Computed values

compound & system & functional & remark & s-projected atomic spin population (PAW sphere) [electrons] & α minus β p-electron population in the atom's PAW sphere [electrons] \\
\hline
amorphous-phase InGaZnO$_4$ & O atom (neighbours Ga at 1.94 Å (which has 4 O), In at 2.25 Å (4 O), In at 2.27 Å (4 O), In at 2.27 Å (6 O); 2.82 Å from the defect) at an O vacancy (charge +1; the missing O was bonded to 2 In and 1 Zn; nearest metals In at 1.9 Å, In at 2.2 Å, Zn at 2.5 Å, Ga at 3.4 Å and Ga at 3.6 Å) & r2SCAN meta-GGA & a learned potential made the glass; this form is never the stable one in HSE06 & 0.014 & 0.121 \\